Simulation summary

HSE06 gives a (101)-cut slab of Cu₄Ni₂Y (thickness t ≈ 8 Å (ordered-cell indices), Au substitution at the outermost Cu sites) (remark: doubtful) a vacuum work function of 4.79 eV.

HSE06 gives the (10-10) surface of Mg3La3Pt2Pd in P-62m (6.6 Å film) a vacuum work function of 2.70 eV.

r²SCAN gives a (100)-cut slab of PdMgCa (thickness: approx. 14 Å) a vacuum work function of 3.76 eV.

HSE12+SOC gives a (110) slab of AlZnY₂ in No. 123 (slab thickness = 10.0 Å) a vacuum work function of 3.66 eV.

HISS predicts that a (100) slab of AlCu₅Ni₂Pt₂ in No. 5 (slab thickness = 6.3 Å) has a vacuum work function of 4.93 eV.

PBEsol gives a (110) slab of Ti₂CoSe₄ in No. 12 (slab thickness = 10.0 Å) a vacuum work function of 4.83 eV.

r2SCAN+D3(BJ)-ATM gives the (100) surface of ZrPd2Al5 in I4/mmm (10.2 Å film) a vacuum work function of 4.53 eV.

PBEsol gives the (111) surface of HoTl3 in Pm-3m (10.8 Å film) a vacuum work function of 3.72 eV.

sX-LDA predicts that a (100) slab of Mg₂Si in No. 129 (slab thickness = 10.3 Å) (remark: doubtful) has a vacuum work function of 3.98 eV.

r2SCAN+SOC gives the (100) surface of Ag4Al3 in Immm (7.6 Å film) a vacuum work function of 4.26 eV.

HSE06 gives the (100) surface of Au2Sn in I4/mmm (13.0 Å film) a vacuum work function of 4.53 eV.

vdW-DF2 gives a (001) slab of epsilon-SnCu₃ in No. 59 (slab thickness = 9.6 Å) a vacuum work function of 4.58 eV.

HISS predicts that the (010) surface of Ba5RhAu2 in Pbam (13.4 Å film) (remark: doubtful: the cells may differ in a second way, such as a distortion that only some of them made, so their differences needn't come from the stated change) has a vacuum work function of 2.33 eV.

GAM predicts that a (10-10) slab of Al₃NiY₃Ge₂ in No. 189 (slab thickness = 11.9 Å) has a vacuum work function of 3.07 eV.

PBEsol gives Te substituting for Se (2-fold site) in a sheet of WSnS2Se2 (8.33% Te) (remark: doubtful) a vacuum work function of 5.51 eV.

HSE06 gives a (11-20) slab of NbTaTi₂C₃ in No. 160 (slab thickness = 6.2 Å) a vacuum work function of 3.46 eV.